Calculated properties

unsupported (001) nanosheet comprising 4 cationic layers of antipolar Pbca-HfO2, clean slab, indexed to a 10.0 × 5.2 × 5.0 Å bulk cell
functional: LDA on r²SCAN+rVV10 geometries
remark: not checked against measurements
surface energy (mean of both faces): 2.0 J/m2
energy relative to the bulk monoclinic (P21/c) phase: 849.2 meV per cation
energy of the crystal that it was cut from relative to the bulk monoclinic (P21/c) phase: 28.9 meV per cation
magnitude of the difference between its faces' vacuum levels: 0.00 eV

freestanding (111)-oriented cubic Fm-3m ZrO2 thin film with a thickness of 8 cation layers, clean slab with symmetry constraints
functional: LDA on r²SCAN+rVV10 geometries
remark: not checked against measurements; keeps its phase only while its symmetry is held
surface energy (mean of both faces): 1.3 J/m2
energy relative to the bulk monoclinic (P21/c) phase: 315.3 meV per cation
magnitude of the difference between its faces' vacuum levels: 0.00 eV

Pca2_1 Hf0.5Zr0.5O2 (010) slab in vacuum (4 cation layers), polar along c, Hf and Zr ordered in alternate layers, after adsorption of 2 H2O on each face of the 27 Å² cell
functional: r²SCAN+rVV10
remark: this method missed its lab check
surface energy (mean of both faces, relative to the crystal and free H2O at 0 K): -0.1 J/m2
energy change from the bare film (per H2O taken up, negative if favorable): -1.891 eV